Task: estimate the r2SCAN+D3(BJ) result for 1T-niobium disulphide (at 2 GPa).
Answer: density of states within about 0.2 eV of the Fermi energy 0.580 states/eV per atom and ⟨vF⟩ 4.643 10⁵ m/s

Task: estimate the DFT (LDA) result for Cl2HfI4Zr (C2) (biaxially strained by +2% in the (001) plane) (remark: doubtful).
Answer: density of states within about 0.2 eV of the Fermi energy 0.496 states/eV per atom